Pt2 S3 Se3 Ti1 (space group #156) was studied in HSE06+D3, where its theoretical VBM–CBM gap equals 0.76 eV.

C$_{6}$H$_{8}$N$_{2}$O$_{2}$ (space group #14) (+2% biaxial strain in the (010) plane, other dimensions held) was studied in r²SCAN0, where its theoretical VBM–CBM gap equals 4.15 eV.